Computed values

Ge4SeS3 (P-1), N on Se's site, an ordered alloy, with the pure elements as reservoirs / rev-vdW-DF2 with HSE06 band edges (remark: not checked against measurements) / formation energy with Fermi level in mid gap: 1.27 eV / most stable charge with Fermi level in mid gap: -1 e
MoSSe/MoSSe bilayer whose lower layer has its Se side up and upper layer its Se side down (S-Mo-Se then Se-Mo-S from the bottom), stacked midway between AbA BcB and AbA CaC, +2% in-plane biaxial strain, sites labeled bottom to top, uppercase for anions and lowercase for cations / DFT-LDA (remark: not checked against measurements) / energy relative to AbA BcB stacking: 19.78 meV per unit cell / interlayer spacing between the facing atomic planes: 3.203 Å
Si(111), with one H on each top Si atom, after 7.8 exchanges per nm² of H for F, one impact of a neutral 25 eV Ar atom, incident along the normal, aimed at a point 0.1 Å from the highest Si atom, on a line that passes 0.10 Å from F 1.6 Å above the top and 0.10 Å from Si at the top, slab at 0 K, depths below the host's highest atom, negative above it / r2SCAN molecular dynamics (remark: one trajectory, not a mean) / kinetic energy of the projectile (at 1.2 fs): 25.00 eV / kinetic energy of the projectile (at 7.1 fs): 24.85 eV / kinetic energy of the projectile (at 13 fs): 22.89 eV / kinetic energy of the projectile (at 20.5 fs): 9.44 eV / kinetic energy of the projectile (at 21.9 fs): 6.63 eV / kinetic energy of the projectile (at 51.2 fs): 0.50 eV
hydroxylated monoclinic ZrO2(-111), with 4.5 bridging OH per nm², C atom (bonded to 3 H and C; one of 2 alike) of intact adsorbed AlMe2(OiPr), coverage 0.75 per nm² / PBEsol ΔSCF on r2SCAN+rVV10 geometries (remark: not checked against measurements; a bond of the surface opens) / core-level C 1s binding-energy shift (relative to C bonded to 3 H and C in gaseous AlMe2(OiPr)): -1.05 eV
amorphous In-Zn oxide (In:Zn = 5:1), In atom (bonded to 5 O; 3.45 Å from the defect) at an O vacancy (charge +2; the missing O was bonded to 3 In and 1 Zn; nearest metals Zn at 1.3 Å, In at 2.3 Å, In at 2.4 Å, In at 2.9 Å and Zn at 3.2 Å) / HSE06 on r2SCAN geometries (remark: such values missed their lab check, which had only other elements; a learned potential made the glass; includes a lasting rearrangement of the glass) / quadrupole coupling C_Q of ¹¹⁵In: -172 MHz
gallium zinc oxide (amorphous, 5 Ga per 1 Zn), Ga atom (with a share of the trapped electrons; neighbours O at 1.92, 1.92, 1.93 and 2.33 Å; nearest metal Ga at 2.41 Å; 1.76 Å from the defect) at an O vacancy (charge 0; the missing O was bonded to 3 Ga and 1 Zn; nearest metals Ga at 1.4 Å, Ga at 1.8 Å, Zn at 2.6 Å, Ga at 2.8 Å and Ga at 3.5 Å) / r2SCAN ΔSCF (remark: not checked against measurements; a learned potential made the glass; includes a lasting rearrangement of the glass) / core-level Ga 2p binding-energy shift (relative to its element's mean in the defect-free film): -0.66 eV
alpha-cristobalite SiO2 (101) surface carrying 4.9 × 10¹⁴ single silanols/cm², band of the symmetric Si-C stretch of CH3 bonded to Si (mixed with the symmetric Si-O stretch of O bonded to two Si; one mode per cell) at the reacting site before the step O-SiMe3* + ZrCl4 → O-ZrCl3* + SiMe3Cl (earlier: SiMe3(NMe2) binds at O-H and loses NMe2 as HNMe2), cell covering 1.6 square nanometres / rev-vdW-DF2 (remark: not checked against measurements; less sure, as it couples to atoms that were held) / infrared intensity (per cell, field normal to the surface): 4.5 km/mol
dissociation of adsorbed HCl into Cl and H on the mixed Al/Rh-terminated (110) surface of RhAl at a P precoverage of 7.9 per nm², 1.01 nm² of surface per periodic cell / harmonic transition-state theory on RPBE//rev-vdW-DF2 (remark: the layer has a lower arrangement that the search missed; the surface itself rearranges; the search may have missed a lower arrangement of the layer) / log10 of the forward rate constant in s⁻¹ (200 °C): 11.4 / log10 of the forward rate constant in s⁻¹ (300 °C): 11.4 / log10 of the forward rate constant in s⁻¹ (400 °C): 11.5 / log10 of the reaction probability per collision from the gas (300 °C): -3.9
m-HfO2, Ti(Hf)-N(i), total magnetic moment 0 μB for q = +3 and 1 μB for q = +2, metastable configuration at q = +2 / DD-r2SCAN (remark: it has rearranged away from the named sites; such values missed their lab check) / vertical emission energy if radiative (electron capture at charge +3): 1.93 eV / vertical photoionization energy (electron release from charge +2): 4.15 eV
reaction AlH3(N(CH3)3)* → AlH2(N(CH3)3)* + H* on Rh(111) precovered with 1.3 hfac per nm², 1.57 nm² cell, hfac: hexafluoroacetylacetonate / rev-vdW-DF2 (remark: this method missed its lab check on clean surfaces' barriers) / energy of the transition state relative to the gas-phase reactant: -4.58 eV
Mo (Im-3m), ordered alloy formed by replacing 1 out of every 16 Mo atoms with Be, neutral Mo15Be supercell, space group Pm-3m, uniaxial tension along [100], transverse stresses relaxed / r²SCAN / strain energy (at 1% tensile strain): 1.7 meV/atom / strain energy (at 2.5% tensile strain): 10.2 meV/atom / strain energy (at 5% tensile strain): 38.3 meV/atom / strain energy (at 7.5% tensile strain): 80.3 meV/atom / strain energy (at 10% tensile strain): 132.7 meV/atom / strain energy (at 12.5% tensile strain): 191.0 meV/atom
splitting of Ni(C2H4)Cl* into NiCl* and C2H4* on the NiAl(100) surface with aluminum as the outermost layer / RPBE//rev-vdW-DF2 (remark: this method puts whole depositions too far uphill) / reaction energy (each species adsorbed separately): -0.37 eV